compound, space group, system, functional, remark, result
Ag2CdO4, I41/amd, holes, HSE06 + spin-orbit coupling, -, "Seebeck coefficient (1e+18 cm⁻³ doping, 900 K) 859 μV/K; Seebeck coefficient (1e+19 cm⁻³ doping, 900 K) 661 μV/K; Seebeck coefficient (1e+20 cm⁻³ doping, 900 K) 462 μV/K; Seebeck coefficient (1e+21 cm⁻³ doping, 900 K) 264 μV/K"
F12 Pd1 Sb2, P-1, electrons as charge carriers, HSE06 + spin-orbit coupling, "The electrons are so heavy that they may hop rather than move in bands, which the calculation assumes", "Seebeck coefficient (1e+18 cm⁻³ doping, 900 K) -792 μV/K; Seebeck coefficient (1e+19 cm⁻³ doping, 900 K) -593 μV/K; Seebeck coefficient (1e+20 cm⁻³ doping, 900 K) -394 μV/K; Seebeck coefficient (1e+21 cm⁻³ doping, 900 K) -189 μV/K"
Ca3 Hf1 N6 Zr2, C2/m, electrons as charge carriers, r2SCAN + spin-orbit coupling, "The undoped crystal's own electrons and holes change the coefficient by 10 μV/K or more up to 10¹⁸ per cm³ at 900 K, and the second set's often at heavier doping and lower temperature too. Those values hang on the gap, and on giving electrons and holes the same relaxation time. r2SCAN usually makes a gap too narrow. HSE06 gives these bands a gap of 1.38 eV", "Seebeck coefficient (1e+18 cm⁻³ doping, 900 K) -475 μV/K; Seebeck coefficient (1e+19 cm⁻³ doping, 900 K) -418 μV/K; Seebeck coefficient (1e+20 cm⁻³ doping, 900 K) -229 μV/K; Seebeck coefficient (1e+21 cm⁻³ doping, 900 K) -78 μV/K"
black P, Cmce, holes, r2SCAN + spin-orbit coupling, "The undoped crystal's own electrons and holes change the coefficient by 10 μV/K or more up to 10¹⁹ per cm³ at 300 K, up to 10¹⁹ at 600 K and up to 10²⁰ at 900 K, and the second set's often at heavier doping and lower temperature too. Those values, of which some even have their sign reversed, hang on the gap, and on giving electrons and holes the same relaxation time. r2SCAN can close a real gap. HSE06 gives these bands a gap of 0.41 eV", "Seebeck coefficient (1e+18 cm⁻³ doping, 900 K) -31 μV/K; Seebeck coefficient (1e+19 cm⁻³ doping, 900 K) 4 μV/K; Seebeck coefficient (1e+20 cm⁻³ doping, 900 K) 103 μV/K"